Simulation summary

oxygen vacancy (V_O) in amorphous indium tin oxide with In:Sn = 5:1, mean over 6 sites with 2 In + 1 Sn around the O site by HSE06 hybrid DFT (remark: a learned potential made the glass; not checked against measurements; the RPA puts such levels lower in energy; some of its traps are shallow in r2SCAN, and may ionise in a larger cell; leaves out sites that trap nothing; at some sites another trap is over 1 eV lower) → E$_{c}$ − E(+2/0), both charge states taken after any downhill hop -0.82 eV, ε(+2/0) below the CBM, with both charge states at the same site -0.50 eV
sinoite (Si$_{2}$N$_{2}$O), P dopant on a Si site complexed with a B dopant on a Si site, in its lowest form at each charge by HSE06 hybrid DFT (remark: it may have changed its form; not checked against measurements) → strain-induced shift in formation energy under -2% in-plane biaxial strain on (001), charge state q = 0 -151 meV
the reaction H2O* → OH* + H* on Al/Cu-terminated η2-CuAl(001) (axes b < c < a) by rev-vdW-DF2 → O-H bond length in the transition state (breaking bond) 1.32 Å, abs(ν$_{imag}$) at the TS, rigid slab 1325 cm⁻¹, q$_{Bader}$(ads) at the TS -0.79 e, ΔE$_{ZPE}$‡ for the forward reaction -0.18 eV
Rh (Fm-3m), Os migration by the vacancy mechanism, on Rh's site, paired with a vacancy of Rh by optB86b-vdW on r2SCAN geometries (remark: the same calculation in r2SCAN missed its lab check on differences between solutes) → E$_{a}$ for diffusion, equilibrium c$_{v}$ 4.59 eV, diffusion activation energy at constant vacancy concentration 2.55 eV